Computed values

formula & space group & system & theory & remark & result \\
\hline
C & Fd-3m & S on C's site next to Si on C's site, charge -1, spin 1/2, about Cs symmetry, nucleus: Si with 3 C at 1.72 to 1.73 Å and 1 S at 1.93 Å, part of the defect, 2.73 Å from the atom with the most spin & HSE06 & the isotropic part lacks core polarization & isotropic HFCC of ²⁹Si -31.9 MHz; anisotropic ²⁹Si hyperfine constant b (A∥ = a + 2b) -1.25 MHz \\
zinc-blende ZnS & F-43m & substitutional Pb impurity at the Zn site, total magnetic moment 0 μB for q = +2 and 1 μB for q = +1 & r2SCAN + one-dimensional multiphonon theory with HSE06 coupling & other routes probably dominate; such values missed their lab check badly, and real capture can be far faster & direct multiphonon hole capture cross-section at 300 K, charge state +1 1.1e-22 cm² \\
Rh & Fm-3m & complex of two manganese atoms replacing two rhodium atoms, supercell of 108 sites, pair 3.78 Å apart on sites 3.81 Å apart with 4 host neighbours in common, moments aligned parallel & r²SCAN & not checked against measurements; this functional magnetizes the host in some of these cells, perhaps spuriously & relative energy of the antiferromagnetically aligned configuration with respect to this one 0.018 eV \\
(2×2)-O/Ru(0001) (0.25 ML, hcp hollow) & - & C atom (bonded to 3 H and Pt; C-Pt 2.12 Å) of intact adsorbed Pt(MeCp)Me3, surface concentration Γ = 0.99 nm⁻² & RPBE ΔSCF on r2SCAN+rVV10 geometries & not checked against measurements; partly dissociated, with a bond stretched by over 18% & C 1s XPS chemical shift vs. C bonded to 3 H and Pt in gas-phase (MeCp)PtMe3 (adsorbate-free surface work function added) -1.07 eV \\
decomposition of adsorbed Mo(NH3)(PF3)2 to adsorbed Mo(PF3)2 and NH3 over the Mo/N-terminated (001) surface of β-Mo2N & - & - & rev-vdW-DF2 & - & length of the breaking Mo-N bond in the transition state 2.56 Å; magnitude of the TS imaginary frequency with the slab atoms held fixed 151 cm⁻¹; net Bader charge of the adsorbate at the transition state -0.41 e; ZPE difference between transition state and initial state -0.03 eV \\
interstitial K near the interface of amorphous SiO2 on amorphous InGaZnO4 & - & 2.0 Å into the amorphous SiO2 from interface 2, bonded to 6 O at charge +1 & HSE06 & one site in one model; shallow levels aren't counted & stable defect charge from VBM to CBM of amorphous InGaZnO4 1 e \\
shorted metal-ferroelectric-metal structure of Pca2_1 Hf0.5Zr0.5O2(001) with Ti-terminated TiN(111) as top and bottom electrodes & - & ordered-alloy film 8 cation planes thick, rock-salt TiN strained to match it, abrupt single-domain model, polarization from the cubic fluorite reference, top interface with Al taking the metal sites of the electrode's first plane, P pointing toward the top interface & RPBE on r2SCAN+rVV10 geometries & not checked against measurements; the film became distorted at an interface & out-of-plane internal field E_int in the film (positive if parallel to the polarization) -3.7 MV/cm \\
OsAl & Pm-3m & Be diffusing by the vacancy mechanism, on the Al sublattice, in a pair with one Al vacancy & PBEsol on r2SCAN geometries & not checked against measurements; an upper bound; activation energies built on it missed their lab check & 3D migration barrier 3.63 eV; highest transition-state energy among the impurity hops, referenced to the ground-state impurity–vacancy complex 3.10 eV \\